Computed values

We ran PET-OMat-S (machine-learned potential) on Al2PAs [P-4m2] and found that its lowest optical phonon at the zone centre (negative if imaginary) is 117.3 cm⁻¹.

We ran DFT (PBE) on La$_2$YLuO$_6$ [#156] and found that its lowest optical phonon at the zone centre (negative if imaginary) is 60.83 cm⁻¹.

We ran r2SCAN meta-GGA on hexagonal diamond Si [P63/mmc] (+1.6% uniaxial strain along [0001]) and found that its lowest optical phonon at the zone centre (negative if imaginary) is 115.9 cm⁻¹.

We ran SevenNet-l3i5+D3(BJ) (machine-learned potential) on ordered SrBr$_{0.5}$I$_{1.5}$ [#156] and found that its lowest optical phonon at the zone centre (negative if imaginary) is 18.36 cm⁻¹.